Computed values

NbSSe [R3m, rhombohedral], two-dimensional structure, 3-layer slab; vdW-DF; electronic density of states near the Fermi level (within about 0.2 eV) 0.911 states/eV per atom
PbGe₂C(112̄0) slab [P6̄m2, hexagonal], 9.8 Å slab; PBE; electronic density of states near the Fermi level (within about 0.2 eV) 0.262 states/eV per atom
Ta₂TiC₃(100) slab [C2/m, monoclinic], 19.8 Å slab; optB88-vdW; electronic density of states near the Fermi level (within about 0.2 eV) 0.332 states/eV per atom
Sc2SeTe2 [R-3m], sheet, 2 layers; PBE+D3(BJ); electronic density of states near the Fermi level (within about 0.2 eV) 0.102 states/eV per atom